DFT results

With transition-state theory on r²SCAN+rVV10, we obtain for the reaction Ru(tmm)(CO)3 → Ru(tmm)(CO)2* + CO* (Ru(tmm)(CO)3 = tricarbonyl(trimethylenemethane)ruthenium) at a full inhibitor layer of ethanol (bound by EtOH → C2H5O* + ½ H2; 5.7 per nm²), less one molecule per cell, on bare Ru(0001) surface (1.57 nm² supercell, gas pressure 10 Pa) (remark: not checked against measurements; from a constrained structure, not a true saddle; the inhibitors move aside, over an unknown barrier; the rate leaves out the wait in a deeper state, so may be far too fast; the top may be a constrained point on the way into the layer; with estimated vibrations) a log10 of the first-order pre-exponential factor for reaction of the adsorbed species in s⁻¹ at 250 °C of 12.1 and a log10 of the first-order rate constant for reaction of the adsorbed species, in s⁻¹, at 250 °C of 6.4.
With transition-state theory on r²SCAN+rVV10, we obtain for the reaction [C2H5O]* + Mo(cht)(CO)3 → [C2H5O]Mo(cht)(CO)2* + CO (Mo(cht)(CO)3 = tricarbonyl(cycloheptatriene)molybdenum) at a full inhibitor layer of ethanol (bound by EtOH → C2H5O* + ½ H2; 5.9 per nm²), less one molecule per cell, on bare Mo(110) surface (1.54 nm² supercell, gas pressure 10 Pa) (remark: not checked against measurements; from a constrained structure, not a true saddle; the reference layer relaxed to a lower form; the top may be a constrained point on the way into the layer; with estimated vibrations) a log10 of the first-order pre-exponential factor for reaction of the adsorbed species in s⁻¹ at 250 °C of 10.1 and a log10 of the first-order rate constant for reaction of the adsorbed species, in s⁻¹, at 250 °C of -1.2.
With transition-state theory on r²SCAN+rVV10, we obtain for the reaction RuO4 → RuO4* (with its Ru=O added across a bond of the surface's Si, which opens) on a-Si<sub>3</sub>N<sub>4</sub> surface at coverages of 4.3 nm⁻² for F and 4.3 nm⁻² for NH (1.16 nm² supercell, gas pressure 10 Pa) (remark: this method missed its lab check on sticking probabilities; its edge-sharing tetrahedra may be unusually reactive; one patch of a glass that a learned potential made; the slab has a lower form; with estimated vibrations) a log10 of the first-order pre-exponential factor for reaction of the adsorbed species in s⁻¹ at 250 °C of 11.1 and a log10 of the first-order rate constant for reaction of the adsorbed species, in s⁻¹, at 250 °C of 1.2.
Calculations on the reaction [C2H3O2]* + Hf(OtBu)4 → OtBu* + [C2H3O2]Hf(OtBu)3 (Hf(OtBu)4 = tetrakis(tert-butoxo)hafnium) at a full inhibitor layer of acetic acid (bound by AcOH + OH* → C2H3O2* + H2O; 3.4 per nm²), less one molecule per cell, on amorphous SiO<sub>2</sub> surface with an OH density of 4.1 nm⁻² (1.45 nm² supercell, gas pressure 10 Pa) with transition-state theory on r²SCAN+rVV10 (remark: not checked against measurements; one patch of a glass that a learned potential made; the slab has a lower form; with estimated vibrations) yield a log10 of the first-order pre-exponential factor for reaction of the adsorbed species in s⁻¹ at 250 °C of 13.1 and a log10 of the first-order rate constant for reaction of the adsorbed species, in s⁻¹, at 250 °C of 4.3.
Calculations on the reaction Hf(OtBu)4 → Hf(OtBu)3* + OtBu* (Hf(OtBu)4 = tetrakis(tert-butoxo)hafnium) at a full inhibitor layer of pyridine (bound by pyridine → C5H4N* + ½ H2; 4.7 per nm²) on bare Cu(111) surface (1.48 nm² supercell, gas pressure 10 Pa) with transition-state theory on r²SCAN+rVV10 (remark: not checked against measurements; a surface atom is drawn up, over an unknown barrier; from a constrained structure, not a true saddle; with estimated vibrations) yield a log10 of the first-order pre-exponential factor for reaction of the adsorbed species in s⁻¹ at 250 °C of 12.7 and a log10 of the first-order rate constant for reaction of the adsorbed species, in s⁻¹, at 250 °C of -28.7.
Calculations on the reaction Mo(PhEt)2 → Mo(PhEt)* + PhEt* (Mo(PhEt)2 = bis(ethylbenzene)molybdenum) at a full inhibitor layer of bis(dimethylamino)dimethylsilane (bound by SiMe2(NMe2)2 → SiC4H12N* + C2H6N*; 1.1 per nm²) on clean (100)-oriented TiN surface (1.78 nm² supercell, gas pressure 10 Pa) with transition-state theory on r²SCAN+rVV10 (remark: not checked against measurements; from a constrained structure, not a true saddle; with estimated vibrations) yield a log10 of the first-order pre-exponential factor for reaction of the adsorbed species in s⁻¹ at 250 °C of 12.8 and a log10 of the first-order rate constant for reaction of the adsorbed species, in s⁻¹, at 250 °C of -29.9.
With transition-state theory on r²SCAN+rVV10, we obtain for the reaction O-H* + Mo(PhEt)2 → O-Mo(PhEt)(PhEt·H)* (Mo(PhEt)2 = bis(ethylbenzene)molybdenum) at a full inhibitor layer of acetic acid (bound by AcOH + OH* → C2H3O2* + H2O; 5.4 per nm²) on amorphous Al2O3 with 7.2 OH per nm² (1.11 nm² cell, gas at 10 Pa) (remark: not checked against measurements; an unconfirmed saddle; one patch of a glass that a learned potential made; the reference layer relaxed to a lower form; the slab has a lower form; with estimated vibrations) a log10 of the first-order pre-exponential factor for reaction of the adsorbed species in s⁻¹ at 250 °C of 12.2 and a log10 of the first-order rate constant for reaction of the adsorbed species, in s⁻¹, at 250 °C of -33.3.
With transition-state theory on r²SCAN+rVV10, we obtain for the reaction Hf(NMe2)4 → HfC8H24N4(H2)* (in which the surface's O-H bond parts, with what it took from the surface in brackets; Hf(NMe2)4 = tetrakis(dimethylamido)hafnium) at a full inhibitor layer of trimethoxy(propyl)silane (bound by Si(nPr)(OMe)3 + H* → SiC5H13O2* + CH4O; 2.0 per nm²), less one molecule per cell, on amorphous WO3 with 4.1 OH per nm² (a model of tungsten's native oxide) (1.46 nm² cell, gas at 10 Pa) (remark: not checked against measurements; from a constrained structure, not a true saddle; one patch of a glass that a learned potential made; with estimated vibrations) a log10 of the first-order pre-exponential factor for reaction of the adsorbed species in s⁻¹ at 250 °C of 9.6 and a log10 of the first-order rate constant for reaction of the adsorbed species, in s⁻¹, at 250 °C of -26.1.